DFT results

InAlO3 [P63/mmc], -0.75% biaxial strain in the (0001) plane by r2SCAN => strain normal to the (0001) plane 0.644 %
AuIn [P3m1, #156], (0001) plane strained biaxially by -2% by PBE => strain normal to the (0001) plane 1.902 %